Simulation summary

Crystal & System & Functional & Remark & Result \\
\hline
α-quartz SiO$_{2}$(0001) surface with 9.7 F atoms/nm² & etch step (*O)2SiF2 + HF(g) + HF(g) → (*O)SiF3 + *OH + HF(g) (HF breaking the Si-O back bond, with a second HF as the proton's relay), in-plane cell area of 1.44 nm² & r2SCAN+rVV10 & not checked against measurements & combined adsorption energy E$_{ads}$ of both molecules in the pre-reaction complex (negative if favourable) -0.64 eV; reaction energy ΔE$_{r}$ (free reactants → free products) -0.11 eV; reaction energy ΔE at the most favourable site found (isolated reactants to isolated products) -0.44 eV; reaction energy from separated reactants to adsorbed products -0.47 eV \\
H/Si(100)-(2×1) with H-Si-Si-H dimers & etch step (*O)2(*SiH)SiF + HF(g) + H2O(g) → (*O)(*SiH)SiF2 + *OH + H2O(g) (HF breaking the Si-O back bond, with H2O as the proton's relay; O inserted in two of its back bonds), in-plane cell area of 1.18 nm² & rev-vdW-DF2//r2SCAN+rVV10 & not checked against measurements & combined adsorption energy E$_{ads}$ of both molecules in the pre-reaction complex (negative if favourable) -0.83 eV; reaction energy ΔE$_{r}$ (free reactants → free products) -0.58 eV; reaction energy from separated reactants to adsorbed products -0.87 eV; energy required to desorb the volatile reaction product 0.29 eV \\
OH/NH-terminated β-Si$_{3}$N$_{4}$(0001) (6.0 OH/nm², 6.0 NH/nm²) & etch step (*N)SiF3 + HF(g) + H2O(g) → *NH + H2O(g) + SiF4(g) (HF breaking the last Si-N back bond, with H2O as the proton's relay; once the site has reacted with 2 HF), in-plane cell area of 1.50 nm² & HSE06-D3(BJ)//r2SCAN+rVV10 with a CCSD(T) cluster correction & not checked against measurements; the surface is metastable, as it has a lower form & combined adsorption energy E$_{ads}$ of both molecules in the pre-reaction complex (negative if favourable) -1.06 eV; reaction energy ΔE$_{r}$ (free reactants → free products) -0.86 eV; reaction energy from separated reactants to adsorbed products -1.69 eV; total desorption energy of the two gaseous products 0.82 eV \\